DFT results

orthorhombic Cu2 Sc1 (space group Imma) by a learned potential, at 300 K with vibrations, on a structure that the potential relaxed and DFT didn't -> V(300 K) from an ML potential including phonons 15.66 Å³/atom
orthorhombic Ba2 Ge5 Pd3 (space group Ibam) by a learned potential, at 300 K with vibrations, on a structure that the potential relaxed and DFT didn't -> V(300 K) from an ML potential including phonons 20.96 Å³/atom
LiCo2CrO4 (space group Cmmm) by a learned potential, at 300 K with vibrations, on a structure that the potential relaxed and DFT didn't -> V(300 K) from an ML potential including phonons 9.31 Å³/atom
orthorhombic Nb1 Sn1 Ta1 (space group Cmcm) by a learned potential, at 300 K with vibrations, on a structure that the potential relaxed and DFT didn't -> V(300 K) from an ML potential including phonons 18.80 Å³/atom